Calculations on ZrCuGe (001) [P4/nmm, no. 129] (20.0 Å slab) with BEEF-vdW (remark: doubtful: it includes the strain energy of another functional's geometry) yield a specific surface energy of 1.93 J/m^2. With vdW-DF2, we obtain for V₅MoFe₄ (110) [P4/mmm, no. 123] (8.2 Å slab) (remark: doubtful) a total magnetic moment per atom of 0.21 μB per atom. With mTASK, we obtain for Cs2HfCl5I [I4mm] (remark: doubtful) an electron effective mass of 2.46 m_e. Calculations on NbCrB8 [C2/m] with DFT-HSE06 yield an electronic density of states near the Fermi level (within about 0.4 eV) of 0.156 states/eV per atom, a polycrystalline shear modulus in the Voigt-Reuss-Hill approximation of 226.7 GPa, a VRH-averaged elastic modulus E of 531.9 GPa, a highest Γ-point phonon frequency of the simulation cell of 947.2 cm⁻¹, an energy relative to the composition-weighted average of CrB₄ and NbB₄ in their Immm forms of 60.40 meV/atom and a ν_VRH of 0.173. Calculations on MnPSe₄ [C2/m, no. 12] with rVV10 yield an electronic density of states near the Fermi level (within about 0.4 eV) of 0.350 states/eV per atom, a spin polarisation near the Fermi level of -11.69 % and a largest atomic spin magnetic moment of 2.582 μB. Calculations on V₂Cr₂GaSe₈ (110) [Imm2, no. 44] (15.1 Å slab) with DFT-r2SCAN yield a largest atomic spin magnetic moment of 2.998 μB. Calculations on an atomically thin sheet of InGa₃TeSe₃ [Cm, no. 8] (1L) with HISS yield an electron effective mass of 0.17 m_e. Calculations on Sn_Pt in orthorhombic platinum monosilicide (substitution level 1/16) with DFT-r2SCAN yield an electronic density of states near the Fermi level (within about 0.4 eV) of 0.279 states/eV per atom. Calculations on the (100) surface of IrCoNi2Al4 [I4mm] (8.0 Å film) with DFT-PBEsol yield an E_vac − EF of 4.96 eV. Calculations on neutral V_Sn (site 1 of 3) in Sn₃Si₇ [Imm2, no. 44] (in the tin-rich limit, using a cell of 30 atoms) with SevenNet-l3i5 (machine-learned potential) yield a defect formation enthalpy ΔHf of -0.09 eV. With DFT-r2SCAN, we obtain for TiGe [Cmcm, no. 63] an a of 3.620 Å, a lattice parameter b of 9.569 Å, a length of lattice vector c of 3.689 Å, a volumetric mass density of 6.263 g/cm3, an avg. NN distance rNN of 2.560 Å and a smallest interatomic separation of 2.560 Å. As measured, TiGe (orthorhombic, Pmm2) has a density of 5.86 g/cm³. Calculations on Sb_Ge in Rb₂CdGe [Cmcm, no. 63] (substitution level 1/8) with DFT (LDA) (remark: doubtful: it includes the strain energy of another functional's geometry) yield a substitution energy E_sub of -0.93 eV.